Computed values

orthorhombic Ni$_{5}$Si (space group Pmmn) by r²SCAN+rVV10 => E$_{f}$ -0.3 eV atom⁻¹